{"formula": "Dy3NiPd", "sg": "#12", "xc": "DFT-r2SCAN", "remark": "4f moments left out", "maximum local magnetic moment [μB]": 0.08, "saturation magnetic polarisation J_s [T]": 0.04, "Fermi-level spin polarization magnitude [%]": 6, "min(E_non-FM) − E_FM [meV per magnetic atom]": 9}
{"formula": "Cu2CdO4", "sg": "Fddd", "xc": "DFT-r2SCAN", "net spin moment [μB/atom]": 0.00}